DFT results

Within rVV10, orthorhombic GaB₂N₃ (No. 42) is found to have a me* of 0.55 m_e.
Within LDA, cubic LiNaSe (No. 216) ((001) in-plane biaxial strain of -2.25%) is found to have a me* of 0.25 m_e.
rhombohedral NbRbN₂ (No. 166) was studied in r²SCAN, where its me* equals 0.50 m_e.
AlVSe4 (I-4) was studied in PBE (remark: doubtful: the gap is so narrow that the bands may be inverted), where its me* equals 0.75 m_e.
Within PBE, trigonal Al₃PAsSb (No. 156) (under 2 GPa) is found to have a me* of 0.34 m_e.
Within LAK, In7P6As (R3m) is found to have a me* of 0.10 m_e.
hexagonal YBe₂N₂Cl (No. 187) was studied in PW91, where its me* equals 1.08 m_e.
Within r²SCAN, monoclinic In₂GeSiO₇ (No. 8) ((010) in-plane biaxial strain of -1%) is found to have a me* of 0.32 m_e.